Calculated properties

## MgO in Fm$\bar{3}$m, cubic, Sc$_{\mathrm{Mg}}$-F$_{\mathrm{O}}$ complex, charge +1, spin 1/2, about C2v symmetry, nucleus: O with 6 Mg at 2.08 to 2.15 Å, 3.63 Å from the atom with the most spin, mean of 4 alike
HSE06 results
principal ¹⁷O hyperfine value (smallest in size): -0.77 MHz
principal ¹⁷O hyperfine value (middle in size): -0.80 MHz
principal ¹⁷O hyperfine value (largest in size): -1.76 MHz
core-polarization part of the isotropic ¹⁷O hyperfine coupling: 0.06 MHz